monoclinic HfO$_{2}$, Lu$_{\mathrm{Hf}}$-Sr$_{\mathrm{Hf}}$ associate by DFT-r2SCAN (remark: the host may rearrange around Lu_Hf–Sr_Hf(-1)) → metastable transition level above valence band (-1/-2) 0.93 eV